DFT-PBEsol predicts that RbAuS2 (Cmcm) (remark: doubtful) has a hole mass (harmonic mean over directions) of 1.126 m_e.
DFT-r2SCAN gives substitutional Co on the Rh site in V6RhPt (Pm-3) (1 out of 4) a lattice constant a of 4.750 Å, a mean distance from the doped site to its 12 nearest neighbours of 2.610 Å and a change in volume per atom of -0.925 %.
DFT-r2SCAN gives Pt7Ag6 (R-3m) a lattice constant a of 5.299 Å, a lattice constant c of 27.37 Å, a density of 15.07 g/cm³, a mean distance to the nearest neighbour of 2.706 Å and a shortest distance between two atoms of 2.621 Å.
DFT-r2SCAN gives ScZnIn2 (Cmcm) a volume of 20 Å³/atom.
DFT-r2SCAN gives the (11-20) surface of MnIr3 (P-6m2) (8.0 Å film) (remark: doubtful: it includes the strain energy of another functional's geometry) a surface energy of 2.4 J/m2.
rVV10 gives HgPF6Br (P1) (remark: without LO-TO splitting) a highest zone-center phonon frequency of 782 cm-1.
vdW-DF3-opt1 gives a neutral P-on-Al antisite (site 5 of 6) in Al3N2P (Cm) (36-atom cell, from the pure elements) (remark: doubtful: it includes the strain energy of another functional's geometry) a formation energy of 3.6 eV.
r²SCAN+rVV10+SOC gives an atomically thin sheet of LuHCl (R-3m) (1L) a density of states within about 0.2 eV of the Fermi level of 0.133 states/eV per atom.
DFT-HSE06 predicts that B3 lithium chloride has a theoretical smallest direct gap of 7.357 eV. Measurements on LiCl (NaCl structure, Fm-3m) find a band gap of 9.5 eV (approximate value).
DFT-PBEsol predicts that ullmannite nickel antimony sulfide has a formation energy of -0.4 eV/atom.
DFT-r2SCAN gives a neutral B-on-P antisite in LaCo2BP (I4mm) (25-atom cell, from the pure elements) a formation energy of 1.6 eV.
optB86b-vdW gives Th2Al2C3 (Pnnm) a density of states within about 0.4 eV of the Fermi level of 0.176 states/eV per atom.
DFT-r2SCAN gives LaPdZnGa2(100) (I-4m2) (8.7 Å thick film) a density of states within about 0.2 eV of the Fermi level of 0.503 states/eV per atom.
optB88-vdW predicts that ZnTe (zinc telluride) has a theoretical band gap of 1.0 eV. When it is measured, the band gap is 2.2 eV (cubic, 298 K).
r²SCAN+SOC predicts that Ti3Te5 (P-1) has a density of states within about 0.4 eV of the Fermi level of 0.682 states/eV per atom.
DFT-PBEsol gives V9W (P2_1/m) (remark: without LO-TO splitting) a highest zone-center phonon frequency of 281 cm-1.
r²SCAN+SOC gives the (010) surface of Cs2Pb2STe2 (C2/m) (5.2 Å film) (remark: doubtful: it includes the strain energy of another functional's geometry) a surface energy of 0.1 J/m2.
DFT (LDA) predicts that GaAlNAs(110) (P222_1) (10.7 Å thick film) (remark: doubtful: it includes the strain energy of another functional's geometry) has a surface energy of 0.5 J/m2.
r²SCAN+SOC predicts that La3Pd2Sn4(010) (C2/m) (9.4 Å thick film) (remark: doubtful: it includes the strain energy of another functional's geometry) has a surface energy of 1.0 J/m2.
HISS gives SrPtO3(10-11) (R-3) (9.2 Å thick film) (remark: doubtful: it includes the strain energy of another functional's geometry) a surface energy of 1.5 J/m2.
MS0 gives Cd2SnGeP4 (I-4) a hole mass (harmonic mean over directions) of 0.203 m_e.
vdW-DF3-opt2 gives BaAg2GaSn(100) (P4/nmm) (4.7 Å thick film) (remark: doubtful: it includes the strain energy of another functional's geometry) a surface energy of 0.8 J/m2.
MEAM (force field) predicts that Co4Pd (P-3m1) has an elastic constant C44 of 89.77 GPa, a Poisson's ratio (Hill average) of 0.315, a longitudinal speed of sound in a polycrystal of 5.992 km/s, a transverse speed of sound in a polycrystal of 3.114 km/s and an elastic Debye temperature of 454.0 K.
PBEsol+SOC predicts that TiMnRh2(110) (P4/mmm) (6.5 Å thick film) has a surface energy of 2.1 J/m2.
DFT-HSE06 predicts that a neutral Ni-on-Sb antisite (next to 3 Ni and 1 Sb) in Ni3AuSb8 (R-3) (48-atom cell, from the pure elements) (remark: doubtful: it includes the strain energy of another functional's geometry) has a formation energy of 2.4 eV.
MS-PBEl gives a neutral interstitial Li atom in Rb2MgMnF6 (Fm-3m) (40-atom supercell) a net spin moment of the cell of 19.07 μB and a largest spin moment on one atom of 4.441 μB.
B1WC gives a neutral Se interstitial in Cd8Se5Te3 (P3m1) (48-atom cell) a theoretical widest gap near the Fermi level of 0.807 eV and a theoretical gap between filled and empty levels of 0.807 eV.
N12 predicts that a sheet of WReS3Se has a theoretical band gap of 0.0 eV.
DFT-r2SCAN gives the (100) surface of Sn3O4 (tritin tetroxide) (Pbam) (10.9 Å thick film) an ionization energy of 5.4 eV.
DFT-HSE06 predicts that TiRuRhZn (P4mm) has a theoretical band gap of 0.0 eV.
rVV10 predicts that a film, in (100) orientation, of SrLa4Pt4 (approximately 10 Å thick, indexed in the unit cell of the ordered structure) has a theoretical band gap of 0.0 eV.
DFT-HSE06 gives substitutional Cd on the In site (site 2 of 3) in Ag2In5 (I4/mmm) (1 out of 25) a density of states within about 0.4 eV of the Fermi level of 0.359 states/eV per atom.